Computed values

compound & system & method & remark & ΔBE(Ga 2p) relative to the Ga mean in the defect-free film [eV] \\
\hline
amorphous InGaZnO4 & Ga atom (with a share of the trapped electrons; neighbours O at 1.89, 1.90 and 1.95 Å; nearest metal Zn at 2.42 Å; 1.75 Å from the defect) at an O vacancy (charge 0; the missing O was bonded to 1 In, 1 Ga and 1 Zn; nearest metals Zn at 1.7 Å, Ga at 1.7 Å, In at 2.5 Å, Ga at 2.6 Å and In at 2.9 Å) & HSE06 ΔSCF on r2SCAN geometries & not checked against measurements; a learned potential made the glass; includes a lasting rearrangement of the glass & -1.00 \\